Calculated properties

amorphous InGaZnO4, O atom (bonded to 2 In and 1 Ga; 4.00 Å from the defect) at an O vacancy (charge +2; the missing O was bonded to 2 In and 1 Zn; nearest metals In at 2.2 Å, Ga at 2.4 Å, Zn at 2.7 Å, Ga at 3.0 Å and In at 3.0 Å); LAK on r2SCAN geometries (remark: such values missed their lab check; a learned potential made the glass); C_Q (e²qQ/h) of ¹⁷O: 4.90 MHz